Calculated properties

ZrV₂S₄Se₂ (P3̄m1), under biaxial strain of -1.5% in the (0001) plane
functional: rVV10
electronic density of states near the Fermi level (within about 0.2 eV): 0.410 states/eV per atom
spin polarization around the Fermi energy: 66.36 %
largest local spin magnetic moment μ_spin: 1.065 μ_B
energy difference ΔE with respect to the unstrained lattice: 3.967 meV atom⁻¹
average in-plane stress (tensile positive): -2.127 GPa